{"compound": "Mg₂GeSiO₆", "space_group": "Cc", "system": "+4.5% shear strain between [100] and [010]", "method": "SevenNet-0 (machine-learned potential)", "strain energy [meV per atom]": 3.204, "shearing stress [GPa]": 1.896}
{"compound": "4H-carborundum", "space_group": "P6₃mc", "system": "-4.5% biaxial strain in the (0001) plane", "method": "GFN1-xTB (tight binding)", "strain energy [meV per atom]": 75.87, "mean in-plane stress σ∥ (positive = tensile) [GPa]": -25.45}
{"compound": "Cs2SnBrI5", "space_group": "I4mm", "system": "+1.2% biaxial strain in the (001) plane", "method": "PET-MAD-S 1.6 (machine-learned potential)", "strain energy [meV per atom]": 0.456, "mean in-plane stress σ∥ (positive = tensile) [GPa]": 0.135}
{"compound": "Hf₂NbCr₂N₅", "space_group": "R3m", "system": "-3% biaxial strain in the (0001) plane, other dimensions held", "method": "MACE-MPA-0 (machine-learned potential)", "strain energy [meV per atom]": 37.04, "mean in-plane stress σ∥ (positive = tensile) [GPa]": -20.52}
{"compound": "diamond (carbon)", "system": "-2% uniaxial strain along [001]", "method": "vdW-DF-cx", "strain energy [meV per atom]": 7.268, "uniaxial stress (+ tensile, − compressive) [GPa]": -20.42}
{"compound": "Ni₂GeSi", "space_group": "Pmn2₁", "system": "+3% biaxial strain in the (001) plane, other dimensions held", "method": "SevenNet-l3i5 (machine-learned potential)", "strain energy [meV per atom]": 23.30, "mean in-plane stress σ∥ (positive = tensile) [GPa]": 8.947}
{"compound": "Pb₃Si₅", "space_group": "Pmm2", "system": "+1% biaxial strain in the (001) plane", "method": "PET-OMat-S (machine-learned potential)", "strain energy [meV per atom]": 0.710, "mean in-plane stress σ∥ (positive = tensile) [GPa]": 0.431}
{"compound": "TiV₄Si₃", "space_group": "I4/mcm", "system": "+3% biaxial strain in the (001) plane", "method": "DFT (r2SCAN)", "strain energy [meV per atom]": 29.69, "mean in-plane stress σ∥ (positive = tensile) [GPa]": 11.66}
{"compound": "MgZnO₂", "space_group": "P4/mmm", "system": "+3% biaxial strain in the (001) plane", "method": "DFT (PBEsol)", "strain energy [meV per atom]": 13.39, "mean in-plane stress σ∥ (positive = tensile) [GPa]": 7.174}
{"compound": "Ti₂InCN₂", "space_group": "Cm", "system": "+2% uniaxial strain along [100], other dimensions held", "method": "DFT (PBE)", "strain energy [meV per atom]": 2.528, "uniaxial stress (+ tensile, − compressive) [GPa]": 3.661}
{"compound": "lanthanum orthoniobate", "space_group": "I4₁/a", "system": "+4.5% shear strain between [110] and [001]", "method": "DFT (PBE)", "strain energy [meV per atom]": 3.061, "shearing stress [GPa]": 1.494}
{"compound": "HfGe₃O₈", "space_group": "Cmmm", "system": "-2.4% biaxial strain in the (001) plane", "method": "PET-MAD-S 1.6 (machine-learned potential)", "strain energy [meV per atom]": 14.94, "mean in-plane stress σ∥ (positive = tensile) [GPa]": -10.26}
{"compound": "La3TaO7", "space_group": "Cmmm", "system": "-0.5% biaxial strain in the (001) plane", "method": "DFT (PBE)", "strain energy [meV per atom]": 0.625, "mean in-plane stress σ∥ (positive = tensile) [GPa]": -1.062}
{"compound": "potassium fluoride", "space_group": "Fm-3m", "system": "+1.5% uniaxial strain along [111]", "method": "PBE+D3(BJ)", "strain energy [meV per atom]": 0.479, "uniaxial stress (+ tensile, − compressive) [GPa]": 0.544}
{"compound": "Ga₄PAsSb₂", "space_group": "Cm", "system": "+1.6% biaxial strain in the (001) plane, other dimensions held", "method": "PW91", "strain energy [meV per atom]": 4.923, "mean in-plane stress σ∥ (positive = tensile) [GPa]": 1.960}
{"compound": "InGa₂N₃", "space_group": "P3m1", "system": "+2.25% shear strain between [11-20] and [0001]", "method": "PET-OMat-S (machine-learned potential)", "strain energy [meV per atom]": 1.389, "shearing stress [GPa]": 1.496}
{"compound": "HfTa₂NbN₄", "space_group": "P-6m2", "system": "+2.4% biaxial strain in the (0001) plane", "method": "PET-OMat-S (machine-learned potential)", "strain energy [meV per atom]": 23.07, "mean in-plane stress σ∥ (positive = tensile) [GPa]": 13.67}
{"compound": "Ti₃WSi₈", "space_group": "Amm2", "system": "+2% uniaxial strain along [100]", "method": "PET-OMAD-S (machine-learned potential)", "strain energy [meV per atom]": 2.873, "uniaxial stress (+ tensile, − compressive) [GPa]": 3.294}
{"compound": "diantimony tritelluride", "space_group": "R-3m", "system": "+2% biaxial strain in the (0001) plane", "method": "PBE+D3(BJ)", "strain energy [meV per atom]": 5.272, "mean in-plane stress σ∥ (positive = tensile) [GPa]": 1.325}
{"compound": "C15 ZrMo₂", "system": "-0.8% biaxial strain in the (001) plane", "method": "PET-OMat-S (machine-learned potential)", "strain energy [meV per atom]": 1.584, "mean in-plane stress σ∥ (positive = tensile) [GPa]": -1.759}
{"compound": "Sc₂Ti₂O₇", "space_group": "C2/m", "system": "-0.75% uniaxial strain along [100]", "method": "rigid-ion Morse (force field)", "strain energy [meV per atom]": 0.313, "uniaxial stress (+ tensile, − compressive) [GPa]": -1.016}
{"compound": "rock-salt barium monosulfide", "system": "-1% uniaxial strain along [110]", "method": "PET-OMAD-S (machine-learned potential)", "strain energy [meV per atom]": 0.507, "uniaxial stress (+ tensile, − compressive) [GPa]": -0.501}
{"compound": "Ba₂TiSnO₆", "space_group": "Pmm2", "system": "-0.8% uniaxial strain along [001]", "method": "rigid-ion Morse (force field)", "remark": "doubtful", "strain energy [meV per atom]": 0.492, "uniaxial stress (+ tensile, − compressive) [GPa]": -1.475}
{"compound": "MgZn3O4", "space_group": "P3m1", "system": "-0.75% biaxial strain in the (10-10) plane", "method": "rigid-ion Morse (force field)", "strain energy [meV per atom]": 0.590, "mean in-plane stress σ∥ (positive = tensile) [GPa]": -1.064}
{"compound": "InGaP₂", "space_group": "P3m1", "system": "+1.6% uniaxial strain along [0001], other dimensions held", "method": "DFT (LDA)", "strain energy [meV per atom]": 2.830, "uniaxial stress (+ tensile, − compressive) [GPa]": 2.617}
{"compound": "Ruddlesden-Popper Sr2HfO4", "space_group": "I4/mmm", "system": "+1.6% biaxial strain in the (100) plane, other dimensions held", "method": "DFT (PBE)", "strain energy [meV per atom]": 6.896, "mean in-plane stress σ∥ (positive = tensile) [GPa]": 4.537}
{"compound": "zinc-blende GaAs", "space_group": "F-43m", "system": "-3% uniaxial strain along [111]", "method": "GFN1-xTB (tight binding)", "strain energy [meV per atom]": 5.864, "uniaxial stress (+ tensile, − compressive) [GPa]": -2.711}
{"compound": "cubic CsHgCl3", "space_group": "Pm-3m", "system": "+1.5% uniaxial strain along [110]", "method": "PBE+D3(BJ)", "strain energy [meV per atom]": 0.450, "uniaxial stress (+ tensile, − compressive) [GPa]": 0.432}
{"compound": "Be3B2O6", "space_group": "P42/mnm", "system": "-3% uniaxial strain along [100]", "method": "PET-OMat-S+D3(BJ) (machine-learned potential)", "strain energy [meV per atom]": 4.677, "uniaxial stress (+ tensile, − compressive) [GPa]": -7.442}
{"compound": "InGaS2", "system": "sheet, +1% biaxial strain in its plane", "method": "RPBE", "strain energy [meV per atom]": 1.403, "mean normal membrane stress (tension positive) [N/m]": 0.704}
{"compound": "Ta₂NbN₃", "space_group": "P-6m2", "system": "-0.8% uniaxial strain along [1-100]", "method": "MACE-MPA-0 (machine-learned potential)", "strain energy [meV per atom]": 1.157, "uniaxial stress (+ tensile, − compressive) [GPa]": -4.208}
{"compound": "osbornite (titanium(III) nitride)", "system": "+0.75% uniaxial strain along [110]", "method": "MEAM (force field)", "strain energy [meV per atom]": 0.693, "uniaxial stress (+ tensile, − compressive) [GPa]": 3.086}